Relaxed structures from a DFT study of Pd on Al's site in AlN (P63mc)

They can include metastable forms and reference structures, such as a clean host or a free molecule. Learned potentials proposed many of the starting structures, and made any amorphous part.

A periodic cell (Al79N80Pd, charge -3), relaxed in HSE06:
160
Lattice="-12.4285 0 0 6.2142 -5.3817 9.9579 -1.5536 13.4542 0" pbc="T T T"
Al -12.407 1.758 0.02
Al -9.343 1.756 0.019
Al -9.373 12.554 0.01
Al -6.214 12.565 0.006
Al -3.056 12.556 0.009
Pd -12.425 12.78 0.378
N -7.75 -0.897 1.922
N -4.66 -0.89 1.907
N -1.571 -0.895 1.923
N -9.299 1.827 1.93
N -6.212 1.792 1.895
N -3.108 1.797 1.899
N -0.022 1.829 1.934
N -10.876 4.489 1.906
N -7.753 4.492 1.893
N -4.661 4.48 1.881
N -1.565 4.496 1.899
N -9.317 7.161 1.897
N -6.208 7.177 1.88
N -3.115 7.164 1.888
N -0.001 7.175 1.902
N -10.866 9.844 1.908
N -1.562 9.845 1.907
N -7.767 9.866 1.896
N -4.661 9.87 1.895
Al -10.875 0.885 2.457
Al -7.776 0.893 2.494
Al -4.66 0.899 2.487
Al -1.545 0.896 2.496
Al -9.315 3.599 2.49
Al -6.213 3.581 2.475
Al -3.106 3.587 2.481
Al -0.007 3.601 2.497
Al -10.877 6.278 2.486
Al -7.759 6.278 2.476
Al -4.663 6.272 2.473
Al -1.558 6.283 2.483
Al -9.321 8.96 2.477
Al -6.212 8.972 2.471
Al -3.109 8.961 2.473
Al 0 8.981 2.492
Al -10.848 11.638 2.52
Al -1.581 11.639 2.519
Al -7.763 11.665 2.487
Al -4.664 11.667 2.487
N -10.875 -0.947 2.557
N -6.196 -1.792 4.385
N -3.125 -1.791 4.385
N -7.763 0.898 4.402
N -4.66 0.898 4.394
N -1.559 0.9 4.405
N 1.553 0.987 4.427
N -9.314 3.613 4.39
N -6.211 3.581 4.369
N -3.106 3.589 4.382
N -0.01 3.617 4.404
N -7.76 6.277 4.368
N -4.663 6.269 4.365
N -1.556 6.281 4.382
N 1.551 6.281 4.384
N -9.314 8.949 4.369
N -3.116 8.949 4.366
N -6.213 8.967 4.365
N -0.001 8.965 4.398
N -9.23 -1.848 4.454
N -0.092 -1.848 4.454
Al 1.554 -0.902 4.717
Al -7.745 -0.904 5.001
Al -4.661 -0.903 4.99
Al -1.577 -0.903 5.001
Al -9.32 1.812 4.983
Al -6.214 1.794 4.982
Al -3.108 1.797 4.985
Al 0 1.812 4.984
Al -7.758 4.488 4.972
Al -4.665 4.48 4.97
Al -1.562 4.496 4.989
Al 1.557 4.492 4.988
Al -9.314 7.17 4.971
Al -6.212 7.175 4.971
Al -3.115 7.172 4.97
Al -0.001 7.174 4.986
Al -1.571 9.845 4.996
Al 1.57 9.845 4.997
Al -7.773 9.864 4.957
Al -4.655 9.866 4.957
N -6.236 -3.586 6.83
N -3.084 -3.584 6.83
N 1.554 -0.898 6.803
N -7.755 4.472 6.848
N -4.667 4.469 6.845
N -9.324 7.182 6.848
N -6.212 7.175 6.844
N -3.104 7.183 6.846
N 0.002 -3.608 6.891
N 3.106 -3.608 6.892
N -7.75 -0.893 6.897
N -4.66 -0.908 6.892
N -1.57 -0.89 6.897
N -6.208 1.789 6.881
N -3.113 1.796 6.884
N -0.012 1.809 6.889
N 3.12 1.805 6.886
N -1.564 4.492 6.889
N 1.559 4.491 6.888
N -0.001 7.166 6.883
Al 0.016 -1.789 7.416
Al 3.092 -1.788 7.417
Al 1.555 0.879 7.413
Al -6.213 8.977 7.445
Al -6.212 -1.82 7.497
Al -3.109 -1.819 7.497
Al -7.764 0.897 7.472
Al -4.661 0.887 7.477
Al -1.558 0.899 7.472
Al -6.212 3.593 7.47
Al -3.124 3.597 7.487
Al -0.001 3.6 7.475
Al 3.124 3.6 7.484
Al -7.76 6.28 7.492
Al -4.666 6.279 7.49
Al -1.572 6.291 7.493
Al 1.572 6.291 7.491
Al -3.118 8.962 7.471
Al 0 8.96 7.477
Al 3.118 8.962 7.472
N -4.661 -4.167 9.209
N 0.008 -1.795 9.344
N 3.1 -1.79 9.346
N 1.548 0.886 9.34
N -4.46 6.146 9.273
N 4.462 6.15 9.276
N -1.544 -4.479 9.364
N 1.554 -4.477 9.375
N 4.651 -4.477 9.366
N -6.245 -1.773 9.389
N -3.077 -1.771 9.388
N -4.662 0.882 9.375
N -1.542 0.898 9.369
N 4.657 0.9 9.372
N -3.096 3.545 9.379
N -6.213 3.568 9.365
N 0.001 3.601 9.372
N 3.093 3.554 9.377
N -1.534 6.297 9.384
N 1.534 6.3 9.383
Al -0.007 -3.589 9.943
Al 3.114 -3.585 9.945
Al -1.539 -0.898 9.945
Al 1.551 -0.902 9.929
Al 4.65 -0.895 9.949
Al 0.008 1.802 9.934
Al 3.096 1.783 9.941
Al -1.569 4.5 9.947
Al 1.569 4.506 9.946
Al -4.662 -0.927 9.955
Al -6.214 1.792 9.957
Al -3.104 1.775 9.956
Al -4.667 4.503 9.956
Al 4.667 4.505 9.955

A periodic cell (Al79N80Pd, net moment 3 μB), relaxed in HSE06:
160
Lattice="-12.4285 0 0 6.2142 -5.3817 9.9579 -1.5536 13.4542 0" pbc="T T T"
Al -12.451 1.822 0.01
Al -9.3 1.822 0.009
Al -3.11 1.797 0
Al -7.759 4.491 0.001
Al -4.662 4.482 -0.001
Al -1.561 4.493 0
Al -12.429 7.171 -0.001
Al -9.316 7.164 0.001
Al -6.212 7.177 -0.001
Al -3.115 7.166 0.001
Al -10.863 9.832 0.007
Al -1.566 9.832 0.007
Al -9.29 12.563 0.009
Al -6.215 12.56 0.003
Al -3.139 12.564 0.009
N -7.766 -0.898 1.906
N -4.66 -0.895 1.902
N -1.556 -0.897 1.906
N -9.32 1.797 1.906
N -6.216 1.79 1.9
N -3.106 1.792 1.901
N -0.001 1.798 1.907
N -10.876 4.484 1.9
N -7.765 4.485 1.902
N -4.66 4.482 1.901
N -1.555 4.486 1.9
N -9.32 7.171 1.902
N -6.213 7.175 1.901
N -3.109 7.172 1.902
N 0 7.177 1.9
N -10.873 9.863 1.903
N -7.768 9.867 1.901
N -4.661 9.868 1.901
N -1.555 9.863 1.904
N -10.875 -0.897 2.093
Al -10.875 0.922 2.522
Al -7.769 0.896 2.496
Al -4.66 0.897 2.491
Al -1.552 0.897 2.497
Al -9.321 3.592 2.49
Al -6.214 3.584 2.486
Al -3.106 3.586 2.488
Al -0.002 3.593 2.494
Al -10.877 6.278 2.487
Al -7.766 6.278 2.489
Al -4.662 6.276 2.489
Al -1.553 6.279 2.488
Al -9.319 8.965 2.487
Al -6.214 8.97 2.487
Al -3.11 8.966 2.487
Al 0 8.97 2.495
Al -10.854 11.647 2.521
Al -1.574 11.647 2.521
Al -7.764 11.661 2.492
Al -4.664 11.661 2.492
N -9.309 -1.802 4.416
N -6.213 -1.79 4.389
N -3.109 -1.79 4.389
N -0.013 -1.802 4.416
N -7.769 0.897 4.395
N -4.66 0.897 4.391
N -1.552 0.897 4.395
N 1.552 0.912 4.417
N -9.323 3.589 4.388
N -6.214 3.583 4.382
N -3.104 3.585 4.387
N -0.002 3.591 4.393
N -7.767 6.278 4.391
N -4.661 6.276 4.39
N -1.552 6.278 4.386
N 1.551 6.277 4.386
N -9.323 8.969 4.383
N -6.214 8.971 4.39
N -3.106 8.969 4.383
N 0 8.97 4.394
Al -7.763 -0.896 4.99
Al -4.661 -0.897 4.981
Al -1.559 -0.895 4.99
Al 1.553 -0.897 4.972
Al -9.319 1.799 4.99
Al -6.214 1.792 4.98
Al -3.107 1.793 4.98
Al -0.004 1.8 4.991
Al -7.767 4.479 4.969
Al -4.661 4.477 4.968
Al -1.555 4.486 4.98
Al 1.553 4.486 4.98
Al -9.326 7.177 4.968
Al -6.214 7.176 4.973
Al -3.103 7.177 4.968
Al 0 7.174 4.978
Al -7.773 9.869 4.969
Al -4.656 9.869 4.97
Al -1.556 9.86 4.989
Al 1.555 9.86 4.989
N -6.225 -3.582 6.863
N -3.097 -3.582 6.863
N 0.001 -3.591 6.887
N 3.106 -3.591 6.887
N -7.767 -0.894 6.886
N -4.66 -0.9 6.882
N -1.554 -0.894 6.886
N 1.553 -0.898 6.878
N -6.213 1.79 6.88
N -3.107 1.79 6.88
N -0.002 1.797 6.888
N 3.108 1.793 6.886
N -7.767 4.472 6.862
N -4.661 4.471 6.862
N -1.555 4.485 6.881
N 1.555 4.485 6.881
N -9.331 7.181 6.862
N -6.214 7.175 6.885
N -3.098 7.18 6.861
N 0 7.175 6.877
Al -7.784 6.268 7.432
Al -4.644 6.267 7.431
Al -6.214 8.989 7.433
Al -6.216 -1.793 7.47
Al -3.105 -1.793 7.471
Al 0.001 -1.794 7.467
Al 3.106 -1.793 7.466
Al -7.768 0.898 7.472
Al -4.66 0.895 7.469
Al -1.554 0.898 7.473
Al 1.552 0.895 7.467
Al -6.214 3.586 7.463
Al -3.107 3.584 7.468
Al 0 3.59 7.472
Al 3.107 3.586 7.47
Al -1.553 6.28 7.467
Al 1.552 6.281 7.467
Al -3.108 8.968 7.465
Al 0 8.967 7.471
Al 3.108 8.969 7.466
N -4.661 -4.307 9.306
N -4.51 6.19 9.305
N 4.509 6.19 9.305
N -1.553 -4.484 9.369
N 1.554 -4.484 9.372
N 4.659 -4.482 9.37
N -6.226 -1.773 9.369
N -3.096 -1.773 9.371
N 0.001 -1.795 9.37
N 3.105 -1.793 9.369
N -4.66 0.897 9.37
N -1.547 0.897 9.372
N 1.549 0.891 9.369
N 4.657 0.901 9.372
N -6.215 3.584 9.367
N -3.096 3.566 9.369
N 0 3.588 9.371
N 3.094 3.569 9.37
N -1.537 6.278 9.368
N 1.536 6.279 9.368
Al 0.002 -3.587 9.957
Al -4.661 -0.897 9.957
Al -1.553 4.484 9.956
Al 1.552 4.486 9.957
Pd -6.215 7.176 9.956

A periodic cell (Al79N80Pd, charge +1, net moment 2 μB), relaxed in HSE06:
160
Lattice="-12.4285 0 0 6.2142 -5.3817 9.9579 -1.5536 13.4542 0" pbc="T T T"
Al -12.478 1.842 0.016
Al -9.272 1.841 0.016
Al -6.204 1.801 0.001
Al -3.118 1.803 0
Al -7.754 4.497 0.007
Al -4.663 4.486 0.008
Al -1.565 4.497 0.002
Al -12.43 7.161 -0.001
Al -9.311 7.158 0.005
Al -6.212 7.175 0.007
Al -3.119 7.16 0.007
Al -10.859 9.798 0.017
Al -1.57 9.8 0.016
Al -7.761 9.86 0.004
Al -4.667 9.861 0.003
Al -9.261 12.577 0.018
Al -6.214 12.562 0.002
Al -3.167 12.578 0.017
N -10.874 -0.897 1.871
N -7.756 -0.892 1.903
N -4.66 -0.894 1.901
N -1.564 -0.891 1.902
N -9.31 1.802 1.902
N -6.212 1.795 1.9
N -3.109 1.796 1.899
N -0.011 1.803 1.901
N -10.875 4.482 1.899
N -7.763 4.489 1.91
N -4.661 4.486 1.91
N -1.557 4.486 1.901
N -9.316 7.168 1.909
N -6.213 7.175 1.913
N -3.112 7.17 1.91
N -0.001 7.171 1.899
N -10.872 9.851 1.903
N -7.765 9.865 1.908
N -4.662 9.866 1.908
N -1.555 9.852 1.902
Al -10.875 0.943 2.472
Al -7.759 0.902 2.499
Al -4.66 0.9 2.493
Al -1.561 0.903 2.498
Al -9.319 3.6 2.494
Al -6.212 3.587 2.494
Al -3.107 3.589 2.493
Al -0.004 3.6 2.495
Al -10.875 6.275 2.489
Al -7.762 6.279 2.504
Al -4.664 6.276 2.504
Al -1.555 6.276 2.492
Al -9.313 8.959 2.494
Al -6.213 8.966 2.501
Al -3.115 8.96 2.495
Al 0 8.958 2.497
Al -10.836 11.637 2.473
Al -1.591 11.638 2.473
Al -7.757 11.659 2.495
Al -4.67 11.659 2.495
N -9.329 -1.789 4.365
N -6.215 -1.791 4.391
N -3.106 -1.792 4.391
N 0.008 -1.789 4.365
N -7.768 0.898 4.391
N -4.66 0.897 4.392
N -1.553 0.898 4.39
N 1.553 0.889 4.364
N -9.325 3.587 4.39
N -6.214 3.584 4.393
N -3.105 3.586 4.391
N 0.001 3.588 4.391
N -7.763 6.281 4.418
N -4.666 6.281 4.418
N -1.553 6.276 4.391
N 1.552 6.277 4.388
N -9.324 8.972 4.39
N -6.214 8.965 4.415
N -3.105 8.972 4.391
N 0 8.968 4.39
Al -7.77 -0.894 4.974
Al -4.66 -0.895 4.982
Al -1.551 -0.893 4.974
Al 1.553 -0.896 4.979
Al -9.322 1.791 4.974
Al -6.212 1.79 4.983
Al -3.107 1.792 4.982
Al -0.001 1.794 4.976
Al -7.769 4.473 4.977
Al -4.659 4.473 4.976
Al -1.553 4.483 4.982
Al 1.552 4.484 4.982
Al -9.331 7.178 4.975
Al -6.214 7.175 5
Al -3.098 7.178 4.976
Al 0 7.173 4.978
Al -7.775 9.872 4.976
Al -4.653 9.872 4.976
Al -1.55 9.868 4.975
Al 1.549 9.868 4.974
N -6.225 -3.579 6.873
N -3.096 -3.579 6.875
N 0.002 -3.582 6.874
N 3.105 -3.582 6.873
N -7.775 -0.896 6.872
N -4.66 -0.899 6.882
N -1.545 -0.896 6.872
N 1.553 -0.897 6.872
N -6.215 1.788 6.882
N -3.104 1.787 6.88
N 0.004 1.792 6.874
N 3.101 1.787 6.872
N -7.771 4.468 6.876
N -4.658 4.469 6.876
N -1.553 4.483 6.883
N 1.553 4.485 6.882
N -9.334 7.182 6.873
N -3.095 7.181 6.874
N 0 7.178 6.876
N -6.214 7.175 6.981
Al -7.81 6.253 7.435
Al -4.619 6.253 7.436
Al -6.214 9.019 7.436
Al -6.221 -1.782 7.464
Al -3.099 -1.782 7.466
Al 0.002 -1.791 7.47
Al 3.104 -1.79 7.469
Al -7.773 0.896 7.465
Al -4.658 0.895 7.47
Al -1.547 0.896 7.467
Al 1.551 0.894 7.471
Al -6.214 3.578 7.466
Al -3.099 3.575 7.47
Al 0.001 3.584 7.47
Al 3.098 3.575 7.467
Al -1.544 6.276 7.467
Al 1.544 6.277 7.467
Al -3.1 8.974 7.463
Al 0 8.972 7.463
Al 3.099 8.975 7.462
N -4.661 -4.294 9.343
N -4.499 6.183 9.344
N 4.497 6.183 9.342
N -1.547 -4.481 9.367
N 1.553 -4.484 9.365
N 4.654 -4.479 9.367
N -6.227 -1.768 9.364
N -3.093 -1.768 9.367
N 0.002 -1.792 9.371
N 3.103 -1.79 9.369
N -4.658 0.898 9.371
N -1.543 0.897 9.369
N 1.548 0.891 9.371
N 4.653 0.902 9.367
N -6.215 3.581 9.369
N -3.091 3.564 9.371
N 0.001 3.583 9.372
N 3.09 3.565 9.37
N -1.535 6.273 9.368
N 1.535 6.274 9.367
Pd -6.214 7.176 9.829
Al -4.66 -0.893 9.957

A periodic cell (Al79N80Pd, charge +2, net moment 1 μB), relaxed in HSE06:
160
Lattice="-12.4285 0 0 6.2142 -5.3817 9.9579 -1.5536 13.4542 0" pbc="T T T"
Al -6.208 1.8 0.001
Al -3.129 1.807 0.001
Al -12.509 1.867 0.029
Al -9.268 1.854 0.025
Al -10.878 4.493 0.002
Al -7.756 4.497 0.008
Al -4.665 4.488 0.008
Al -1.573 4.502 0.003
Al -12.43 7.148 0.002
Al -9.309 7.153 0.006
Al -6.211 7.176 0.01
Al -3.115 7.167 0.007
Al -10.863 9.757 0.032
Al -1.544 9.782 0.029
Al -7.759 9.852 0.007
Al -4.661 9.861 0.008
Al -9.257 12.58 0.026
Al -6.21 12.561 0
Al -3.16 12.603 0.027
N -10.867 -0.892 1.84
N -7.762 -0.897 1.898
N -4.658 -0.897 1.895
N -1.554 -0.89 1.899
N -9.315 1.801 1.899
N -6.217 1.79 1.897
N -3.11 1.793 1.897
N -0.014 1.806 1.902
N -10.877 4.482 1.9
N -7.766 4.487 1.909
N -4.662 4.485 1.91
N -1.558 4.487 1.901
N -9.316 7.167 1.909
N -6.212 7.176 1.917
N -3.109 7.174 1.909
N 0 7.17 1.901
N -10.872 9.846 1.906
N -7.765 9.864 1.908
N -4.658 9.868 1.908
N -1.549 9.856 1.902
Al -7.762 0.902 2.501
Al -4.662 0.898 2.492
Al -1.565 0.907 2.505
Al -10.88 0.958 2.48
Al -9.32 3.603 2.498
Al -6.213 3.584 2.491
Al -3.108 3.587 2.492
Al -0.007 3.607 2.501
Al -10.875 6.275 2.493
Al -7.762 6.277 2.503
Al -4.661 6.275 2.5
Al -1.555 6.276 2.495
Al -9.309 8.954 2.499
Al -6.211 8.968 2.499
Al -3.114 8.96 2.498
Al 0.001 8.951 2.508
Al -10.828 11.625 2.481
Al -1.594 11.633 2.482
Al -7.754 11.657 2.495
Al -4.668 11.66 2.496
N -9.334 -1.789 4.363
N -6.217 -1.788 4.387
N -3.104 -1.789 4.389
N 0.011 -1.788 4.364
N -7.771 0.897 4.389
N -4.661 0.896 4.388
N -1.553 0.898 4.391
N 1.551 0.886 4.362
N -9.324 3.585 4.392
N -6.215 3.581 4.39
N -3.103 3.583 4.39
N 0.001 3.587 4.393
N -7.763 6.28 4.421
N -4.661 6.279 4.418
N -1.552 6.276 4.394
N 1.554 6.277 4.393
N -9.326 8.972 4.393
N -6.214 8.971 4.414
N -3.103 8.972 4.394
N -0.002 8.966 4.396
Al -7.771 -0.892 4.975
Al -4.661 -0.893 4.98
Al -1.551 -0.891 4.978
Al 1.553 -0.895 4.986
Al -9.322 1.791 4.977
Al -6.213 1.787 4.98
Al -3.108 1.791 4.981
Al -0.003 1.795 4.979
Al -7.767 4.469 4.971
Al -4.658 4.466 4.967
Al -1.553 4.48 4.982
Al 1.552 4.483 4.983
Al -9.331 7.179 4.973
Al -6.209 7.18 4.974
Al -3.095 7.177 4.973
Al 0.001 7.17 4.982
Al -7.779 9.877 4.969
Al -4.651 9.877 4.972
Al -1.549 9.867 4.98
Al 1.547 9.867 4.977
N -6.231 -3.574 6.869
N -3.099 -3.577 6.876
N -0.002 -3.584 6.878
N 3.101 -3.581 6.874
N -7.779 -0.896 6.871
N -4.662 -0.899 6.879
N -1.546 -0.897 6.873
N 1.551 -0.896 6.875
N -6.216 1.784 6.879
N -3.104 1.784 6.88
N 0.005 1.792 6.876
N 3.101 1.79 6.874
N -7.765 4.472 6.879
N -4.658 4.462 6.872
N -1.552 4.48 6.883
N 1.556 4.485 6.883
N -9.325 7.182 6.882
N -3.098 7.176 6.882
N 0.002 7.176 6.882
N -6.205 7.185 6.964
Al -4.626 6.244 7.393
Al -7.79 6.26 7.387
Al -6.223 9.027 7.399
Al -6.224 -1.776 7.46
Al -3.101 -1.777 7.461
Al 0.001 -1.791 7.473
Al 3.101 -1.789 7.471
Al -7.775 0.896 7.464
Al -4.658 0.894 7.468
Al -1.546 0.896 7.466
Al 1.551 0.896 7.474
Al -6.212 3.568 7.461
Al -3.096 3.57 7.464
Al 0.003 3.583 7.47
Al 3.1 3.578 7.463
Al -1.542 6.27 7.46
Al 1.549 6.274 7.461
Al -3.103 8.974 7.46
Al -0.002 8.971 7.462
Al 3.096 8.981 7.458
N -4.697 -4.31 9.337
N -7.818 6.228 9.346
N -4.576 6.165 9.345
N -1.566 -4.49 9.367
N 1.548 -4.489 9.364
N 4.651 -4.473 9.364
N -6.229 -1.764 9.362
N -3.103 -1.774 9.365
N -0.002 -1.795 9.373
N 3.1 -1.79 9.37
N -4.656 0.897 9.37
N -1.543 0.896 9.369
N 1.551 0.898 9.374
N 4.651 0.903 9.366
N -6.21 3.567 9.366
N -3.091 3.568 9.369
N 0.007 3.586 9.374
N 3.108 3.589 9.369
N -1.548 6.267 9.365
N 1.565 6.275 9.366
Pd -6.181 7.206 9.798

A periodic cell (Al79N80Pd, charge +2, net moment 1 μB), relaxed in HSE06:
160
Lattice="-12.4285 0 0 6.2142 -5.3817 9.9579 -1.5536 13.4542 0" pbc="T T T"
Al -6.208 1.8 0.001
Al -3.129 1.807 0.001
Al -12.509 1.867 0.029
Al -9.268 1.853 0.025
Al -10.878 4.493 0.002
Al -7.756 4.497 0.008
Al -4.665 4.488 0.008
Al -1.573 4.502 0.003
Al -12.43 7.148 0.001
Al -9.309 7.153 0.006
Al -6.211 7.176 0.01
Al -3.115 7.167 0.007
Al -10.863 9.757 0.032
Al -1.543 9.782 0.029
Al -7.758 9.852 0.007
Al -4.661 9.861 0.008
Al -9.257 12.58 0.025
Al -6.21 12.561 0
Al -3.16 12.603 0.027
N -10.867 -0.892 1.839
N -7.762 -0.897 1.898
N -4.658 -0.897 1.895
N -1.554 -0.89 1.899
N -9.315 1.801 1.899
N -6.217 1.79 1.897
N -3.11 1.793 1.897
N -0.014 1.806 1.902
N -10.876 4.482 1.9
N -7.766 4.487 1.909
N -4.662 4.485 1.91
N -1.558 4.487 1.901
N -9.316 7.167 1.909
N -6.212 7.176 1.917
N -3.109 7.174 1.909
N 0 7.17 1.901
N -10.872 9.846 1.906
N -7.765 9.864 1.908
N -4.658 9.868 1.908
N -1.548 9.856 1.902
Al -7.762 0.902 2.501
Al -4.662 0.898 2.492
Al -1.565 0.907 2.505
Al -10.88 0.958 2.48
Al -9.32 3.603 2.498
Al -6.213 3.584 2.491
Al -3.108 3.587 2.492
Al -0.007 3.607 2.501
Al -10.875 6.275 2.492
Al -7.762 6.277 2.503
Al -4.661 6.275 2.5
Al -1.555 6.276 2.495
Al -9.309 8.954 2.499
Al -6.211 8.968 2.499
Al -3.114 8.96 2.498
Al 0.001 8.951 2.508
Al -10.828 11.625 2.481
Al -1.594 11.634 2.482
Al -7.754 11.657 2.495
Al -4.668 11.66 2.496
N -9.334 -1.789 4.363
N -6.217 -1.788 4.387
N -3.104 -1.789 4.389
N 0.011 -1.788 4.364
N -7.771 0.897 4.389
N -4.661 0.896 4.388
N -1.553 0.898 4.391
N 1.551 0.886 4.362
N -9.324 3.585 4.392
N -6.215 3.581 4.39
N -3.103 3.583 4.39
N 0.002 3.587 4.393
N -7.762 6.28 4.421
N -4.661 6.279 4.418
N -1.552 6.276 4.394
N 1.554 6.277 4.393
N -9.325 8.972 4.393
N -6.214 8.971 4.414
N -3.103 8.972 4.394
N -0.001 8.966 4.396
Al -7.771 -0.892 4.975
Al -4.661 -0.893 4.98
Al -1.551 -0.891 4.977
Al 1.553 -0.895 4.986
Al -9.322 1.791 4.977
Al -6.213 1.787 4.98
Al -3.108 1.791 4.981
Al -0.003 1.795 4.979
Al -7.767 4.469 4.971
Al -4.658 4.466 4.967
Al -1.553 4.48 4.982
Al 1.552 4.483 4.982
Al -9.331 7.179 4.973
Al -6.209 7.18 4.974
Al -3.095 7.177 4.973
Al 0.001 7.17 4.982
Al -7.779 9.877 4.969
Al -4.651 9.877 4.972
Al -1.549 9.867 4.979
Al 1.547 9.867 4.977
N -6.231 -3.574 6.869
N -3.099 -3.577 6.876
N -0.002 -3.584 6.878
N 3.101 -3.581 6.874
N -7.779 -0.896 6.871
N -4.662 -0.899 6.879
N -1.546 -0.897 6.873
N 1.551 -0.896 6.875
N -6.216 1.784 6.879
N -3.104 1.784 6.88
N 0.005 1.792 6.876
N 3.101 1.79 6.874
N -7.765 4.472 6.879
N -4.658 4.462 6.872
N -1.552 4.48 6.883
N 1.556 4.485 6.883
N -9.325 7.182 6.882
N -3.098 7.176 6.882
N 0.003 7.176 6.882
N -6.205 7.185 6.964
Al -4.626 6.243 7.393
Al -7.79 6.26 7.387
Al -6.223 9.027 7.399
Al -6.224 -1.776 7.46
Al -3.101 -1.778 7.461
Al 0.001 -1.791 7.473
Al 3.101 -1.789 7.471
Al -7.775 0.896 7.464
Al -4.658 0.894 7.468
Al -1.546 0.896 7.466
Al 1.551 0.896 7.474
Al -6.211 3.568 7.461
Al -3.096 3.57 7.464
Al 0.004 3.583 7.469
Al 3.1 3.578 7.462
Al -1.542 6.27 7.46
Al 1.549 6.274 7.461
Al -3.103 8.974 7.46
Al -0.002 8.971 7.462
Al 3.096 8.981 7.458
N -4.698 -4.311 9.337
N -7.818 6.228 9.346
N -4.575 6.165 9.345
N -1.566 -4.49 9.367
N 1.548 -4.489 9.364
N 4.651 -4.473 9.364
N -6.229 -1.764 9.362
N -3.103 -1.774 9.364
N -0.002 -1.795 9.373
N 3.1 -1.79 9.37
N -4.656 0.897 9.37
N -1.543 0.896 9.369
N 1.551 0.898 9.374
N 4.651 0.903 9.366
N -6.21 3.567 9.366
N -3.091 3.567 9.369
N 0.007 3.586 9.373
N 3.108 3.589 9.369
N -1.548 6.267 9.365
N 1.565 6.275 9.366
Pd -6.18 7.206 9.798

A periodic cell (Al79N80Pd, charge +1, net moment 2 μB), relaxed in HSE06:
160
Lattice="-12.4285 0 0 6.2142 -5.3817 9.9579 -1.5536 13.4542 0" pbc="T T T"
Al -12.478 1.842 0.016
Al -9.272 1.841 0.016
Al -6.204 1.801 0.001
Al -3.118 1.803 0
Al -10.874 4.489 -0.001
Al -7.754 4.498 0.007
Al -4.663 4.486 0.008
Al -1.565 4.497 0.002
Al -12.43 7.162 -0.001
Al -9.31 7.158 0.005
Al -6.212 7.175 0.008
Al -3.119 7.16 0.007
Al -10.859 9.799 0.017
Al -1.57 9.799 0.016
Al -7.761 9.86 0.004
Al -4.666 9.861 0.004
Al -9.261 12.577 0.018
Al -6.214 12.562 0.003
Al -3.167 12.578 0.017
N -10.874 -0.897 1.871
N -7.756 -0.892 1.903
N -4.66 -0.893 1.901
N -1.564 -0.891 1.902
N -9.31 1.802 1.902
N -6.212 1.795 1.9
N -3.109 1.796 1.899
N -0.01 1.803 1.901
N -10.875 4.482 1.899
N -7.763 4.489 1.91
N -4.661 4.486 1.91
N -1.556 4.486 1.901
N -9.316 7.168 1.909
N -6.213 7.175 1.913
N -3.112 7.17 1.91
N -0.001 7.171 1.899
N -10.872 9.851 1.903
N -7.765 9.865 1.908
N -4.662 9.866 1.908
N -1.555 9.852 1.902
Al -10.875 0.943 2.473
Al -7.759 0.903 2.499
Al -4.66 0.9 2.494
Al -1.561 0.903 2.498
Al -9.319 3.6 2.494
Al -6.212 3.587 2.494
Al -3.107 3.589 2.493
Al -0.004 3.6 2.495
Al -10.875 6.275 2.489
Al -7.762 6.279 2.504
Al -4.664 6.276 2.504
Al -1.554 6.277 2.492
Al -9.313 8.959 2.494
Al -6.213 8.966 2.501
Al -3.115 8.96 2.495
Al 0 8.958 2.497
Al -10.836 11.637 2.473
Al -1.591 11.638 2.473
Al -7.757 11.659 2.496
Al -4.67 11.659 2.495
N -9.329 -1.789 4.365
N -6.214 -1.791 4.391
N -3.106 -1.791 4.391
N 0.008 -1.789 4.365
N -7.767 0.898 4.391
N -4.66 0.897 4.392
N -1.553 0.898 4.39
N 1.553 0.889 4.364
N -9.324 3.587 4.39
N -6.214 3.584 4.393
N -3.105 3.586 4.391
N 0.001 3.588 4.391
N -7.763 6.281 4.418
N -4.665 6.281 4.418
N -1.552 6.276 4.391
N 1.552 6.277 4.389
N -9.324 8.972 4.39
N -6.214 8.965 4.415
N -3.105 8.972 4.391
N 0 8.968 4.39
Al -7.77 -0.894 4.974
Al -4.66 -0.894 4.982
Al -1.551 -0.893 4.975
Al 1.553 -0.896 4.979
Al -9.322 1.791 4.974
Al -6.212 1.79 4.983
Al -3.107 1.792 4.982
Al -0.001 1.794 4.976
Al -7.769 4.473 4.977
Al -4.659 4.473 4.977
Al -1.553 4.483 4.982
Al 1.552 4.484 4.982
Al -9.331 7.178 4.975
Al -6.214 7.175 5
Al -3.098 7.178 4.976
Al 0 7.173 4.978
Al -7.775 9.872 4.976
Al -4.653 9.873 4.976
Al -1.55 9.868 4.975
Al 1.55 9.868 4.974
N -6.225 -3.579 6.874
N -3.096 -3.579 6.875
N 0.003 -3.582 6.874
N 3.105 -3.582 6.873
N -7.775 -0.896 6.872
N -4.66 -0.899 6.882
N -1.545 -0.896 6.872
N 1.553 -0.897 6.872
N -6.215 1.788 6.882
N -3.103 1.787 6.88
N 0.005 1.792 6.874
N 3.101 1.787 6.872
N -7.771 4.469 6.876
N -4.658 4.469 6.877
N -1.552 4.483 6.883
N 1.554 4.485 6.882
N -9.333 7.182 6.874
N -3.095 7.181 6.875
N 0 7.179 6.876
N -6.214 7.175 6.981
Al -7.81 6.253 7.435
Al -4.619 6.253 7.436
Al -6.214 9.019 7.436
Al -6.221 -1.782 7.464
Al -3.099 -1.782 7.466
Al 0.003 -1.791 7.47
Al 3.104 -1.79 7.469
Al -7.773 0.896 7.465
Al -4.658 0.896 7.47
Al -1.547 0.896 7.467
Al 1.551 0.894 7.471
Al -6.214 3.578 7.466
Al -3.098 3.575 7.47
Al 0.001 3.584 7.471
Al 3.098 3.575 7.468
Al -1.544 6.276 7.467
Al 1.544 6.277 7.467
Al -3.099 8.974 7.463
Al 0 8.972 7.463
Al 3.1 8.975 7.462
N -4.661 -4.294 9.343
N -4.499 6.183 9.344
N 4.497 6.183 9.342
N -1.547 -4.481 9.367
N 1.554 -4.484 9.365
N 4.654 -4.479 9.367
N -6.227 -1.768 9.364
N -3.093 -1.768 9.367
N 0.003 -1.792 9.371
N 3.103 -1.79 9.369
N -4.658 0.898 9.371
N -1.543 0.897 9.369
N 1.548 0.891 9.371
N 4.653 0.902 9.367
N -6.215 3.581 9.369
N -3.091 3.564 9.372
N 0.001 3.583 9.372
N 3.09 3.565 9.37
N -1.535 6.273 9.368
N 1.535 6.274 9.368
Pd -6.214 7.176 9.829
